ZnNi9O10 in No. 2, (1 2 0)-oriented surface / r²SCAN+U / surface energy 1.1 J/m2
LiTl5Ag4S10 in C2/m, neutral Ag vacancy, Ag-rich / r²SCAN+rVV10 / defect formation energy 0.8 eV